{"compound": "Al1 Hf1 Ru1 Sc1", "space_group": "P4mm", "method": "r2SCAN", "real part of the dielectric constant at a wavelength of 633 nm": 13, "Im(ε) at 633 nm": 29}
{"compound": "Sb2 Ti6 Zn1", "space_group": "P-62m", "method": "r2SCAN", "real part of the dielectric constant at a wavelength of 633 nm": -1.5, "Im(ε) at 633 nm": 20}
{"compound": "Nb1 Rh1 V1", "space_group": "Imma", "method": "r2SCAN", "real part of the dielectric constant at a wavelength of 633 nm": 0.95, "Im(ε) at 633 nm": 35}
{"compound": "Sr3Ag4Sn4", "space_group": "Immm", "method": "r2SCAN", "real part of the dielectric constant at a wavelength of 633 nm": -0.38, "Im(ε) at 633 nm": 11}
{"compound": "Ag1 Au1 Cu1 Mg1", "space_group": "F-43m", "method": "r2SCAN", "real part of the dielectric constant at a wavelength of 633 nm": -16, "Im(ε) at 633 nm": 2.3}
{"compound": "NpAu2Si2", "space_group": "I4/mmm", "method": "r2SCAN", "real part of the dielectric constant at a wavelength of 633 nm": 3.8, "Im(ε) at 633 nm": 19}
{"compound": "In1 Pd2 Tm2", "space_group": "P4/mbm", "method": "r2SCAN", "real part of the dielectric constant at a wavelength of 633 nm": -3.9, "Im(ε) at 633 nm": 13}
{"compound": "Cu2 Mo1 Ni4", "space_group": "Cmmm", "method": "r2SCAN", "real part of the dielectric constant at a wavelength of 633 nm": -8.0, "Im(ε) at 633 nm": 34}
{"compound": "Al1 V8 W3", "space_group": "R3m", "method": "r2SCAN", "real part of the dielectric constant at a wavelength of 633 nm": 5.0, "Im(ε) at 633 nm": 34}
{"compound": "ZrPd6Ag", "space_group": "P4/mmm", "method": "r2SCAN", "real part of the dielectric constant at a wavelength of 633 nm": 22, "Im(ε) at 633 nm": 29}
{"compound": "Ge2 Pd1 Y1", "space_group": "Cmcm", "method": "r2SCAN", "real part of the dielectric constant at a wavelength of 633 nm": 1.9, "Im(ε) at 633 nm": 15}
{"compound": "Ca1 In4 Y3", "space_group": "R-3m", "method": "r2SCAN", "real part of the dielectric constant at a wavelength of 633 nm": -0.30, "Im(ε) at 633 nm": 26}
{"compound": "Ag1 Ga1 Mg4", "space_group": "C2/m", "method": "r2SCAN", "real part of the dielectric constant at a wavelength of 633 nm": -29, "Im(ε) at 633 nm": 18}
{"compound": "Ga2 La1 Zn2", "space_group": "I4/mmm", "method": "r2SCAN", "real part of the dielectric constant at a wavelength of 633 nm": 3.7, "Im(ε) at 633 nm": 23}
{"compound": "Ag2 S1 Te2", "space_group": "C2/m", "method": "r2SCAN+rVV10", "real part of the dielectric constant at a wavelength of 633 nm": 3.5, "Im(ε) at 633 nm": 7.2}
{"compound": "Li3 Pr1 Sb2", "space_group": "P-3m1", "method": "r2SCAN", "real part of the dielectric constant at a wavelength of 633 nm": 9.3, "Im(ε) at 633 nm": 14}
{"compound": "Pd4Cu3In", "space_group": "P4/mmm", "method": "r2SCAN", "real part of the dielectric constant at a wavelength of 633 nm": -8.2, "Im(ε) at 633 nm": 18}
{"compound": "Cr4 In1 Mn1 S8", "space_group": "F-43m", "method": "r2SCAN", "real part of the dielectric constant at a wavelength of 633 nm": 9.0, "Im(ε) at 633 nm": 2.8}
{"compound": "C2 Mo1 Sc2", "space_group": "C2/c", "method": "r2SCAN", "real part of the dielectric constant at a wavelength of 633 nm": 1.3, "Im(ε) at 633 nm": 9.3}
{"compound": "Ti3Pt2Si3", "space_group": "Cmcm", "method": "r2SCAN", "real part of the dielectric constant at a wavelength of 633 nm": 2.4, "Im(ε) at 633 nm": 21}
{"compound": "SrPdAg4", "space_group": "P-6m2", "method": "r2SCAN", "real part of the dielectric constant at a wavelength of 633 nm": -10, "Im(ε) at 633 nm": 6.0}
{"compound": "Ba1 Ga2 Zn2", "space_group": "P4/nmm", "method": "r2SCAN", "real part of the dielectric constant at a wavelength of 633 nm": -1.2, "Im(ε) at 633 nm": 15}
{"compound": "Fe4 Mn1 Ta5", "space_group": "P4/mmm", "method": "r2SCAN", "real part of the dielectric constant at a wavelength of 633 nm": 11, "Im(ε) at 633 nm": 27}
{"compound": "Y4RuCu2Zn", "space_group": "R-3m", "method": "r2SCAN", "real part of the dielectric constant at a wavelength of 633 nm": -1.3, "Im(ε) at 633 nm": 14}